Compound  Symmetry  Theory  Atomic volume [Å³/atom]
Cu2MnSiS4  I-4  r²SCAN  18.4
Ba2IrO5  Pnma  r²SCAN  15.1